crystal	space group	method	result
orthorhombic Y2RuIrIn intermetallic	Imm2, orthorhombic	r²SCAN	mean net atomic charge of Y from Bader analysis 1.65 e; mean net atomic charge of Ru from Bader analysis -1.36 e; mean net atomic charge of Ir from Bader analysis -1.82 e; mean net atomic charge of In from Bader analysis -0.13 e
tetragonal zirconium cobalt ruthenium boride (Zr2CoRu5B2)	P4/mbm, tetragonal	r²SCAN	mean net atomic charge of Zr from Bader analysis 1.71 e; mean net atomic charge of Co from Bader analysis 0.16 e; mean net atomic charge of Ru from Bader analysis -0.56 e; mean net atomic charge of B from Bader analysis -0.39 e
Ca2Ni2Al3	C2/m	r²SCAN	mean net atomic charge of Ca from Bader analysis 1.31 e; mean net atomic charge of Ni from Bader analysis -2.47 e; mean net atomic charge of Al from Bader analysis 0.77 e
Mo2SiP	Imm2	r²SCAN	mean net atomic charge of Mo from Bader analysis 0.51 e; mean net atomic charge of Si from Bader analysis -0.18 e; mean net atomic charge of P from Bader analysis -0.84 e
monoclinic La(IO3)3	Cc, monoclinic	r²SCAN	mean net atomic charge of La from Bader analysis 2.33 e; mean net atomic charge of I from Bader analysis 2.71 e; mean net atomic charge of O from Bader analysis -1.16 e
monoclinic strontium silver scandium selenide (SrAgScSe3)	P21/m, monoclinic	r²SCAN	mean net atomic charge of Ag from Bader analysis 0.14 e; mean net atomic charge of Sr from Bader analysis 1.53 e; mean net atomic charge of Sc from Bader analysis 1.81 e; mean net atomic charge of Se from Bader analysis -1.16 e
orthorhombic barium magnesium silicide (Ba3MgSi2)	Ibam, orthorhombic	r²SCAN	mean net atomic charge of Ba from Bader analysis 1.10 e; mean net atomic charge of Mg from Bader analysis 1.43 e; mean net atomic charge of Si from Bader analysis -2.36 e
Mg2Pd5GaSi2	P4/mbm	r²SCAN	mean net atomic charge of Mg from Bader analysis 1.64 e; mean net atomic charge of Pd from Bader analysis -0.92 e; mean net atomic charge of Ga from Bader analysis 0.42 e; mean net atomic charge of Si from Bader analysis 0.46 e
triclinic C16H14O5	P-1, triclinic	r2SCAN+rVV10	mean net atomic charge of C from Bader analysis 0.28 e; mean net atomic charge of H from Bader analysis 0.11 e; mean net atomic charge of O from Bader analysis -1.18 e
Cs2Bi2ZnS5	Pnma	r2SCAN+rVV10	mean net atomic charge of Cs from Bader analysis 0.81 e; mean net atomic charge of Bi from Bader analysis 1.37 e; mean net atomic charge of Zn from Bader analysis 0.90 e; mean net atomic charge of S from Bader analysis -1.05 e
tetragonal La3Mg intermetallic	I4/mmm, tetragonal	r²SCAN	mean net atomic charge of La from Bader analysis 0.15 e; mean net atomic charge of Mg from Bader analysis -0.46 e
tetragonal Ta3Nb4Mo intermetallic	P4/mmm, tetragonal	r²SCAN	mean net atomic charge of Ta from Bader analysis -0.09 e; mean net atomic charge of Nb from Bader analysis 0.22 e; mean net atomic charge of Mo from Bader analysis -0.60 e
tetragonal yttrium copper gallium silicide (Y2Cu4Ga3Si)	P-4m2, tetragonal	r²SCAN	mean net atomic charge of Y from Bader analysis 1.72 e; mean net atomic charge of Cu from Bader analysis -0.58 e; mean net atomic charge of Ga from Bader analysis -0.27 e; mean net atomic charge of Si from Bader analysis -0.33 e
WFe6Al5	Cmmm	r²SCAN	mean net atomic charge of W from Bader analysis 0.05 e; mean net atomic charge of Fe from Bader analysis -1.47 e; mean net atomic charge of Al from Bader analysis 1.76 e
orthorhombic V12Pt3Ga intermetallic	Pmmm, orthorhombic	r²SCAN	mean net atomic charge of V from Bader analysis 0.67 e; mean net atomic charge of Pt from Bader analysis -2.31 e; mean net atomic charge of Ga from Bader analysis -1.16 e
Zr6PdP2	P-62m	r²SCAN	mean net atomic charge of Zr from Bader analysis 1.02 e; mean net atomic charge of Pd from Bader analysis -2.18 e; mean net atomic charge of P from Bader analysis -1.97 e
monoclinic sodium palladium uranium nitride (Na4PdU3N8)	C2/m, monoclinic	r²SCAN	mean net atomic charge of Na from Bader analysis 0.85 e; mean net atomic charge of Pd from Bader analysis 0.54 e; mean net atomic charge of U from Bader analysis 2.47 e; mean net atomic charge of N from Bader analysis -1.42 e
monoclinic Nb4Ru intermetallic	C2/m, monoclinic	r²SCAN	mean net atomic charge of Nb from Bader analysis 0.31 e; mean net atomic charge of Ru from Bader analysis -1.22 e
ZrFe6Sn6	P6/mmm	r²SCAN	mean net atomic charge of Zr from Bader analysis 1.31 e; mean net atomic charge of Fe from Bader analysis 0.02 e; mean net atomic charge of Sn from Bader analysis -0.24 e
tetragonal La5MgAg4 intermetallic	P4/mmm, tetragonal	r²SCAN	mean net atomic charge of La from Bader analysis 1.19 e; mean net atomic charge of Mg from Bader analysis -0.51 e; mean net atomic charge of Ag from Bader analysis -1.35 e
orthorhombic YAuAl2 intermetallic	Cmcm, orthorhombic	r²SCAN	mean net atomic charge of Y from Bader analysis 1.60 e; mean net atomic charge of Au from Bader analysis -3.10 e; mean net atomic charge of Al from Bader analysis 0.75 e
orthorhombic cobalt tin oxide (CoSn2O5)	Cmcm, orthorhombic	r2SCAN+U	mean net atomic charge of Co from Bader analysis 1.42 e; mean net atomic charge of Sn from Bader analysis 2.57 e; mean net atomic charge of O from Bader analysis -1.31 e
Cu4Zn	C2/m	r²SCAN	mean net atomic charge of Cu from Bader analysis -0.05 e; mean net atomic charge of Zn from Bader analysis 0.19 e
LaScCu3	Cmcm	r²SCAN	mean net atomic charge of La from Bader analysis 1.39 e; mean net atomic charge of Sc from Bader analysis 1.49 e; mean net atomic charge of Cu from Bader analysis -0.96 e
monoclinic TlTh2(PO4)3	C2/c, monoclinic	r²SCAN	mean net atomic charge of Tl from Bader analysis 0.86 e; mean net atomic charge of Th from Bader analysis 2.95 e; mean net atomic charge of P from Bader analysis 3.87 e; mean net atomic charge of O from Bader analysis -1.53 e
tetragonal Sc3Co2Cu intermetallic	P4/mmm, tetragonal	r²SCAN	mean net atomic charge of Sc from Bader analysis 1.45 e; mean net atomic charge of Co from Bader analysis -1.50 e; mean net atomic charge of Cu from Bader analysis -1.34 e
orthorhombic zirconium iridium nitride (Zr6IrN4)	Cmcm, orthorhombic	r²SCAN	mean net atomic charge of Zr from Bader analysis 1.74 e; mean net atomic charge of Ir from Bader analysis -2.60 e; mean net atomic charge of N from Bader analysis -1.96 e
monoclinic C5H4CuN2O4	P21/c, monoclinic	r2SCAN+rVV10	mean net atomic charge of Cu from Bader analysis 1.25 e; mean net atomic charge of C from Bader analysis 1.07 e; mean net atomic charge of O from Bader analysis -1.22 e; mean net atomic charge of N from Bader analysis -1.33 e; mean net atomic charge of H from Bader analysis 0.23 e
Mg2Pd5ZnSi2	P4/mbm	r²SCAN	mean net atomic charge of Mg from Bader analysis 1.63 e; mean net atomic charge of Pd from Bader analysis -0.92 e; mean net atomic charge of Zn from Bader analysis 0.34 e; mean net atomic charge of Si from Bader analysis 0.51 e
orthorhombic CrSO4	Cmcm, orthorhombic	r2SCAN+U	mean net atomic charge of Cr from Bader analysis 1.61 e; mean net atomic charge of S from Bader analysis 4.10 e; mean net atomic charge of O from Bader analysis -1.43 e
Rb2LiBO3	C2	r²SCAN	mean net atomic charge of Rb from Bader analysis 0.84 e; mean net atomic charge of Li from Bader analysis 0.89 e; mean net atomic charge of B from Bader analysis 2.37 e; mean net atomic charge of O from Bader analysis -1.64 e
Li2MnSnCl6	R3	r2SCAN+U	mean net atomic charge of Li from Bader analysis 0.92 e; mean net atomic charge of Mn from Bader analysis 1.47 e; mean net atomic charge of Sn from Bader analysis 1.36 e; mean net atomic charge of Cl from Bader analysis -0.78 e